DFT results

crystal & space group & method & remark & energy relative to the P42/mnm order [meV/atom] \\
\hline
MgAs2O6 & Cmmm, #65 & PBE & doubtful: it includes the strain energy of another functional's geometry & 26.46 \\